Calculations on a Zn atom (bonded to 3 O at 1.88 to 1.93 Å) in amorphous InGaZnO4 with a low mass density of 4.75 g cm⁻³ (defect-free, quenched sample 6) with HSE06 on r2SCAN geometries (remark: such values missed their lab check; a learned potential made the glass) yield a quadrupole coupling C_Q of ⁶⁷Zn of 53.0 MHz.